First-principles data

Formula, System, Theory, Remark, Surface-normal component of the infrared intensity per cell [km/mol]
"hydroxylated monoclinic HfO2(-111), with 2.3 terminal OH and 2.3 bridging OH per nm²", "band of the rock of CH3 bonded to C (mixed with the twist of CH2 bonded to C and Ga; bend of OH bonded to Ga and Hf; 4 modes per cell) at the reacting site after the step O-H* + GaEt3 → O-GaEt2* + C2H6, 1.3 nm² cell", PBEsol, not checked against measurements; the product may have lower forms, 52
α-cristobalite SiO2(101) with 4.9 single silanols per nm², "band of the C-C stretch of CH3 bonded to C (the 3rd highest in wavenumber of 3 such; 2 modes per cell) at the reacting site after the step O-H* + Mo(NtBu)2(NMe2)2 → O-Mo(NtBu)2(NMe2)* + HNMe2, 1.6 nm² cell", r2SCAN+rVV10, not checked against measurements; the product may have lower forms, 0.4
otherwise H-terminated Ge(110), "band of the antisymmetric deformation of CH3 bonded to Si (2 modes per cell) at the reacting site after the step SiH3CH3(g) → SiH2CH3* + H* (at two bonded surface atoms (bare Ge and bare Ge)), A_cell = 1.4 nm²", PBEsol, not checked against measurements; the product may have lower forms, 1.4
Ru(0001) (clean), "band of the C-C stretch of CH bonded to two C and Ru (the highest in wavenumber of 5 such; 2 modes per cell) at the reacting site after the step RuCp2 → Ru(C5H5)* + C5H5*, A_cell = 1.0 nm²", rev-vdW-DF2, not checked against measurements; the product may have lower forms, 0.4
amorphous Al2O3 with 7.2 OH per nm², "band of the Al-O stretch of OH bonded to Al (mixed with the motion of the slab's own bonds; bend of OH bonded to Al; the lower in wavenumber of 2 such; one mode per cell) at the reacting site before the step O-H* + HfCl4 → O-HfCl3* + HCl, 1.1 nm² cell", rev-vdW-DF2, "not checked against measurements; one small patch, and a learned potential made the glass; other bonds also changed, which the equation doesn't show; less sure, as it couples to atoms that were held", 0.6
amorphous InGaZnO₄ surface carrying 6.9 × 10¹⁴ OH/cm², "band of the In-O stretch of O bonded to Al, Ga and In (mixed with the bend of OH bonded to Al and In; one mode per cell) at the reacting site before the step O-H* + O-AlMe2* → (O)2AlMe* + CH4 (earlier: AlMe3 monomer binds at O-H and loses Me as CH4), A_cell = 1.2 nm²", r2SCAN+rVV10, "not checked against measurements; one small patch, and a learned potential made the glass; noisy force constants; less sure, as it couples to atoms that were held", 0.2
"clean, 2×1-reconstructed (001) face of silicon", "band of the bend of SiH bonded to Ge and two Si (2 modes per cell) at the reacting site after the step SiHCl3(g) → SiCl3* + H* (at the two atoms of one dimer (bare Si and bare Ge)), A_cell = 2.4 nm²", PBEsol, not checked against measurements; the product may have lower forms, 1.4
(0001) surface of β-Si₃N₄ bearing 6.0 NH₂ and 6.0 NH per square nanometer, "band of the rock of NH2 bonded to Si (mixed with the antisymmetric Si-N stretch of NH bonded to two Si; 2 modes per cell) at the reacting site before the step N-H* + SiH3(NiPr2) → N-SiH3* + HNiPr2, A_cell = 1.5 nm²", PBEsol, "not checked against measurements; less sure, as it couples to atoms that were held", 2.5
Mo(110) (clean), "band of the N-C stretch of CH3 bonded to N (mixed with the N-C stretch of CH2 bonded to two Mo and N; one mode per cell) at the reacting site after the step NMe2* → MeN=CH2* + H* (earlier: NMe2 is adsorbed alone), A_cell = 1.1 nm²", rev-vdW-DF2, not checked against measurements; the product may have lower forms, 6.5
bare (110) surface of InAs, "band of the antisymmetric N-C stretch of CH3 bonded to N (one mode per cell) at the reacting site after the step SiMe3(NMe2) → SiMe3* + NMe2*, A_cell = 1.6 nm²", r2SCAN+rVV10, not checked against measurements; the product may have lower forms, 1.3
bare TiO₂(110) in the rutile structure, "band of the skeletal bend at Ti bonded to six O (mixed with the symmetric Hf-O stretch of O bonded to Hf and two Ti; one mode per cell) at the reacting site after the step HfCl4 → HfCl3* + Cl*, A_cell = 1.1 nm²", rev-vdW-DF2, not checked against measurements; the product may have lower forms, 95
Ir(111) (clean), "band of the antisymmetric deformation of CH3 bonded to Ir (mixed with the antisymmetric deformation of CH3 bonded to Ga; 2 modes per cell) at the reacting site after the step GaMe3 → GaMe2* + Me*, A_cell = 1.0 nm²", r2SCAN+rVV10, not checked against measurements; the product may have lower forms, 0.3